| compound | symmetry | system | method | remark | result |
|---|---|---|---|---|---|
| MnCo2Ga8 | P4/mmm | - | r²SCAN | - | volume per atom 16.2 A^3/atom |
| Rb(O2)3 | C2/c | - | r²SCAN | - | volume per atom 15.5 A^3/atom |
| HfSiAs | P4/nmm | - | r2SCAN, for its lowest face | - | specific surface energy 0.82 J m⁻²; Φ 5.12 eV |
| Fe5Ga2Si | I4/mmm | pair: Ga Si | PET-OMATPES, in a cluster expansion on structures that the potential relaxed and DFT didn't | or higher | T for full site disorder (MLIP-based CE) 4000 K |